PBE run on Al₂InLu₂As (#38) (remark: without LO-TO splitting) finished: top optical phonon = 280 cm-1
SevenNet-0+D3(BJ) (machine-learned potential) run on Ge₃Si₃P₄As₂ (#8) (remark: without LO-TO splitting) finished: top optical phonon = 454 cm-1
PET-OMAD-S (machine-learned potential) run on V₂NbSi₆ (#21) (remark: without LO-TO splitting) finished: top optical phonon = 424 cm-1
PET-MAD-S 1.6 (machine-learned potential) run on ordered InP₀.₅Sb₀.₅ (#160) (remark: without LO-TO splitting) finished: top optical phonon = 297 cm-1
PBE+D3(BJ) run on TiAsCl (#156) (remark: without LO-TO splitting) finished: top optical phonon = 320 cm-1
EAM (force field) run on Fe3Ni2 (R-3m) (remark: without LO-TO splitting) finished: top optical phonon = 284 cm-1
PET-MAD-S 1.6 (machine-learned potential) run on BiRh₂Zr₂Sb (#160) (remark: without LO-TO splitting) finished: top optical phonon = 216 cm-1
SevenNet-0 (machine-learned potential) run on ordered Si₁.₅Ge₀.₅C (#5) (remark: without LO-TO splitting) finished: top optical phonon = 734 cm-1